We ran PET-MAD-S 1.6 (machine-learned potential) on SrBaSeTe [R3m, rhombohedral] and found that its elastic stiffness coefficient c44 is 29.40 GPa, its Poisson's ratio (Hill) is 0.248, its polycrystalline P-wave velocity is 3.716 km s⁻¹, its v_t (polycrystal) is 2.151 km s⁻¹ and its θ_D from the mean sound velocity is 213.7 K. We ran PET-OMat-S (machine-learned potential) on Pt9FeMo2 [P4/mmm, tetragonal] (using the Cr2FePt9 cell parameters) and found that its elastic stiffness coefficient c44 is 129.2 GPa, its Poisson's ratio (Hill) is 0.313, its polycrystalline P-wave velocity is 4.429 km s⁻¹, its v_t (polycrystal) is 2.312 km s⁻¹ and its θ_D from the mean sound velocity is 312.7 K. When ZnHg2BeTe4 [P-4m2, tetragonal] is calculated with PET-MAD-S 1.6+D3(BJ) (machine-learned potential), the elastic stiffness coefficient c44 is 26.80 GPa, the Poisson's ratio (Hill) is 0.320, the polycrystalline P-wave velocity is 3.268 km s⁻¹, the v_t (polycrystal) is 1.683 km s⁻¹ and the θ_D from the mean sound velocity is 181.5 K. We ran SevenNet-0 (machine-learned potential) on Co3CuAl3 [R3m] and found that its elastic stiffness coefficient c44 is 45.82 GPa, its Poisson's ratio (Hill) is 0.329, its polycrystalline P-wave velocity is 5.775 km s⁻¹, its v_t (polycrystal) is 2.917 km s⁻¹ and its θ_D from the mean sound velocity is 413.7 K. When Ni2CuIn4 [R-3m] (on the lattice of Ni2AuIn4) is calculated with SevenNet-0 (machine-learned potential), the elastic stiffness coefficient c44 is 23.16 GPa, the Poisson's ratio (Hill) is 0.369, the polycrystalline P-wave velocity is 3.362 km s⁻¹, the v_t (polycrystal) is 1.533 km s⁻¹ and the θ_D from the mean sound velocity is 189.5 K. When FeGaAl [I4mm] is calculated with PET-OMat-S (machine-learned potential), the elastic stiffness coefficient c44 is 130.0 GPa, the Poisson's ratio (Hill) is 0.262, the polycrystalline P-wave velocity is 5.876 km s⁻¹, the v_t (polycrystal) is 3.337 km s⁻¹ and the θ_D from the mean sound velocity is 469.7 K. We ran DFT-HSE06 on Sc2Rh4SnGe [P4/nmm] and found that its elastic stiffness coefficient c44 is 90.73 GPa, its Poisson's ratio (Hill) is 0.298, its polycrystalline P-wave velocity is 5.635 km s⁻¹, its v_t (polycrystal) is 3.023 km s⁻¹ and its θ_D from the mean sound velocity is 403.2 K. When TaCuF6 [P42/mcm, tetragonal] is calculated with PET-MAD-S 1.6 (machine-learned potential), the elastic stiffness coefficient c44 is 9.29 GPa, the Poisson's ratio (Hill) is 0.410, the polycrystalline P-wave velocity is 3.408 km s⁻¹, the v_t (polycrystal) is 1.329 km s⁻¹ and the θ_D from the mean sound velocity is 192.6 K. When Zr2SnSe6 [P-31m] is calculated with PET-OMat-S+D3(BJ) (machine-learned potential), the elastic stiffness coefficient c44 is 14.41 GPa and the Poisson's ratio (Hill) is 0.261. When LiBrF6 [R-3m, rhombohedral] is calculated with DFT-PBEsol, the elastic stiffness coefficient c44 is 3.30 GPa. When Zr3HfSb2As2 [P3m1, trigonal] is calculated with DFT-PBEsol, the elastic stiffness coefficient c44 is 115.7 GPa, the Poisson's ratio (Hill) is 0.272, the polycrystalline P-wave velocity is 4.998 km s⁻¹, the v_t (polycrystal) is 2.799 km s⁻¹ and the θ_D from the mean sound velocity is 333.4 K. When FeRbF6 [R-3, rhombohedral] (using the KFeF6 cell parameters) is calculated with PET-OMat-S (machine-learned potential), the elastic stiffness coefficient c44 is 5.35 GPa, the Poisson's ratio (Hill) is 0.325, the polycrystalline P-wave velocity is 3.307 km s⁻¹, the v_t (polycrystal) is 1.685 km s⁻¹ and the θ_D from the mean sound velocity is 226.8 K. When Gd6CoTe2 [P-62m] is calculated with MACE-MPA-0 (machine-learned potential), the elastic stiffness coefficient c44 is 34.20 GPa, the Poisson's ratio (Hill) is 0.294, the polycrystalline P-wave velocity is 3.361 km s⁻¹, the v_t (polycrystal) is 1.815 km s⁻¹ and the θ_D from the mean sound velocity is 200.9 K. When CoRuSi4 [R-3m, rhombohedral] is calculated with PET-OMat-S (machine-learned potential), the elastic stiffness coefficient c44 is 60.51 GPa, the Poisson's ratio (Hill) is 0.360, the polycrystalline P-wave velocity is 6.338 km s⁻¹, the v_t (polycrystal) is 2.965 km s⁻¹ and the θ_D from the mean sound velocity is 411.8 K. We ran PET-OMat-S+D3(BJ) (machine-learned potential) on In4Al2NAs5 [P3m1] and found that its elastic stiffness coefficient c44 is 22.57 GPa, its Poisson's ratio (Hill) is 0.312, its polycrystalline P-wave velocity is 4.414 km s⁻¹, its v_t (polycrystal) is 2.307 km s⁻¹ and its θ_D from the mean sound velocity is 265.5 K. We ran DFT-PBEsol on TaCo4Au [F-43m] and found that its elastic stiffness coefficient c44 is 111.2 GPa, its highest spin magnetic moment among all atomic sites is 0.808 Bohr magnetons, its Poisson's ratio (Hill) is 0.308, its polycrystalline P-wave velocity is 5.260 km s⁻¹, its v_t (polycrystal) is 2.769 km s⁻¹ and its θ_D from the mean sound velocity is 400.9 K. When Fe4Ga3Ge [R3] is calculated with MACE-MPA-0 (machine-learned potential), the elastic stiffness coefficient c44 is 48.15 GPa, the Poisson's ratio (Hill) is 0.367, the polycrystalline P-wave velocity is 4.921 km s⁻¹, the v_t (polycrystal) is 2.254 km s⁻¹ and the θ_D from the mean sound velocity is 318.8 K. When MoPt4 [I4/m] is calculated with MEAM (force field), the elastic stiffness coefficient c44 is 86.86 GPa, the Poisson's ratio (Hill) is 0.386, the polycrystalline P-wave velocity is 4.291 km s⁻¹, the v_t (polycrystal) is 1.847 km s⁻¹ and the θ_D from the mean sound velocity is 252.4 K. We ran PET-MAD-S 1.6+D3(BJ) (machine-learned potential) on CuLu3SiSe7 [P63, hexagonal] and found that its elastic stiffness coefficient c44 is 30.89 GPa, its Poisson's ratio (Hill) is 0.312, its polycrystalline P-wave velocity is 3.529 km s⁻¹, its v_t (polycrystal) is 1.844 km s⁻¹ and its θ_D from the mean sound velocity is 219.8 K. When AgRuTaO6 [P312, trigonal] is calculated with MACE-MPA-0 (machine-learned potential), the elastic stiffness coefficient c44 is 9.57 GPa, the Poisson's ratio (Hill) is 0.354, the polycrystalline P-wave velocity is 3.749 km s⁻¹, the v_t (polycrystal) is 1.782 km s⁻¹ and the θ_D from the mean sound velocity is 254.1 K. We ran SevenNet-l3i5 (machine-learned potential) on Sn2Mn3S2 [R-3m, rhombohedral] and found that its elastic stiffness coefficient c44 is 21.71 GPa, its Poisson's ratio (Hill) is 0.370, its polycrystalline P-wave velocity is 4.560 km s⁻¹, its v_t (polycrystal) is 2.071 km s⁻¹ and its θ_D from the mean sound velocity is 271.2 K. When Pd2SmLiP2 [P-3m1, trigonal] is calculated with PET-OMat-S (machine-learned potential), the elastic stiffness coefficient c44 is 37.50 GPa, the Poisson's ratio (Hill) is 0.336, the polycrystalline P-wave velocity is 4.752 km s⁻¹, the v_t (polycrystal) is 2.364 km s⁻¹ and the θ_D from the mean sound velocity is 310.2 K. When Ag4SeO5 [I4/m, tetragonal] is calculated with PET-OMAD-S (machine-learned potential), the elastic stiffness coefficient c44 is 65.00 GPa, the Poisson's ratio (Hill) is 0.337, the polycrystalline P-wave velocity is 4.852 km s⁻¹, the v_t (polycrystal) is 2.406 km s⁻¹ and the θ_D from the mean sound velocity is 347.0 K. We ran MACE-MPA-0 (machine-learned potential) on Sc2NiAl3 [R-3m] and found that its elastic stiffness coefficient c44 is 65.54 GPa, its Poisson's ratio (Hill) is 0.250, its polycrystalline P-wave velocity is 7.147 km s⁻¹, its v_t (polycrystal) is 4.126 km s⁻¹ and its θ_D from the mean sound velocity is 532.8 K. We ran PET-OMAD-S (machine-learned potential) on Al5RhTa [P4/mmm, tetragonal] and found that its elastic stiffness coefficient c44 is 70.81 GPa, its Poisson's ratio (Hill) is 0.285, its polycrystalline P-wave velocity is 5.846 km s⁻¹, its v_t (polycrystal) is 3.206 km s⁻¹ and its θ_D from the mean sound velocity is 423.1 K. We ran MACE-MPA-0 (machine-learned potential) on Rh6MnTa [P4/mmm, tetragonal] and found that its elastic stiffness coefficient c44 is 159.0 GPa, its Poisson's ratio (Hill) is 0.275, its polycrystalline P-wave velocity is 5.812 km s⁻¹, its v_t (polycrystal) is 3.240 km s⁻¹ and its θ_D from the mean sound velocity is 439.8 K. When SnInTi4 [P-6m2, hexagonal] is calculated with SevenNet-0 (machine-learned potential), the elastic stiffness coefficient c44 is 13.69 GPa, the Poisson's ratio (Hill) is 0.415, the polycrystalline P-wave velocity is 4.765 km s⁻¹, the v_t (polycrystal) is 1.813 km s⁻¹ and the θ_D from the mean sound velocity is 231.2 K. When La4Mg3Ge [P4/mmm, tetragonal] is calculated with PET-OMAD-S (machine-learned potential), the elastic stiffness coefficient c44 is 26.99 GPa and the Poisson's ratio (Hill) is 0.343. When CdPb4SeTe4 [I4/mmm, tetragonal] is calculated with SevenNet-l3i5 (machine-learned potential), the elastic stiffness coefficient c44 is 9.60 GPa, the Poisson's ratio (Hill) is 0.256, the polycrystalline P-wave velocity is 2.737 km s⁻¹, the v_t (polycrystal) is 1.568 km s⁻¹ and the θ_D from the mean sound velocity is 160.7 K. When CuRh2Zr [I4/mmm, tetragonal] is calculated with SevenNet-0 (machine-learned potential), the elastic stiffness coefficient c44 is 47.92 GPa, the Poisson's ratio (Hill) is 0.457, the polycrystalline P-wave velocity is 4.800 km s⁻¹, the v_t (polycrystal) is 1.351 km s⁻¹ and the θ_D from the mean sound velocity is 184.3 K. When Pd3Te8 [R-3, rhombohedral] is calculated with MACE-MPA-0 (machine-learned potential), the elastic stiffness coefficient c44 is 25.58 GPa, the Poisson's ratio (Hill) is 0.238, the polycrystalline P-wave velocity is 2.726 km s⁻¹, the v_t (polycrystal) is 1.599 km s⁻¹ and the θ_D from the mean sound velocity is 176.7 K. We ran MACE-MPA-0 (machine-learned potential) on Pd2Co2Ir [P4/n, tetragonal] and found that its elastic stiffness coefficient c44 is 114.9 GPa, its Poisson's ratio (Hill) is 0.309, its polycrystalline P-wave velocity is 4.978 km s⁻¹, its v_t (polycrystal) is 2.618 km s⁻¹ and its θ_D from the mean sound velocity is 365.7 K.